FeCo<sub>3</sub>Se<sub>4</sub> in #8 | DFT-r2SCAN | average volume per atom: 21.0 Å3/atom
Rb3LiNp3S8 in R-3m | r2SCAN+rVV10 | average volume per atom: 28.4 Å3/atom
Sr3Au3Si in C2/m | DFT-r2SCAN | average volume per atom: 27.6 Å3/atom
TaLiS<sub>3</sub> in #12 | DFT-r2SCAN | average volume per atom: 20.1 Å3/atom
ZnAuBaGe<sub>2</sub> in #119 | DFT-r2SCAN | average volume per atom: 22.1 Å3/atom
Sc<sub>4</sub>PS<sub>2</sub> in #63 | DFT-r2SCAN | average volume per atom: 18.7 Å3/atom
TiRhBiO<sub>6</sub> in #149 | DFT-r2SCAN | average volume per atom: 11.8 Å3/atom
FeZr<sub>2</sub>Sc in #71 | DFT-r2SCAN | average volume per atom: 19.9 Å3/atom
Ce<sub>2</sub>AsON in #156 | DFT-r2SCAN | average volume per atom: 18.5 Å3/atom
LaPd7 in Fm-3m | DFT-r2SCAN | average volume per atom: 16.6 Å3/atom
ZnY<sub>2</sub>Ge<sub>2</sub> in #127 | DFT-r2SCAN | average volume per atom: 21.2 Å3/atom
CaRh2Al9 in I41/amd | DFT-r2SCAN | average volume per atom: 16.5 Å3/atom
SnGaAg in #44 | DFT-r2SCAN | average volume per atom: 21.7 Å3/atom
FrCmO<sub>2</sub> in #194 | DFT-r2SCAN | average volume per atom: 20.5 Å3/atom
LuI<sub>3</sub>O<sub>9</sub> in #14 | DFT-r2SCAN | average volume per atom: 15.2 Å3/atom
Au<sub>5</sub>ZrMg<sub>4</sub> in #123 | DFT-r2SCAN | average volume per atom: 18.0 Å3/atom